Computed values

At the hybrid DFT (HSE06) level, GdF₃ (Fm-3m, No. 225) shows a computed minimum direct band gap of 8.06 eV and a computed band gap with SOC of 7.70 eV. Measurements on GdF3 (Pnma) find a band gap of 11.0 eV (film).
At the hybrid DFT (HSE06) level, CdInAlO₄ (Cmcm, No. 63) shows a computed minimum direct band gap of 3.04 eV and a computed band gap with SOC of 2.85 eV.
According to hybrid DFT (HSE06), BiAsSe₃ (Pnma, No. 62) has a computed minimum direct band gap of 0.95 eV.
According to hybrid DFT (HSE06), K₃SmCl₆ (R3, No. 146) (remark: 4f levels left out) has a computed minimum direct band gap of 6.80 eV and a computed band gap with SOC of 6.72 eV.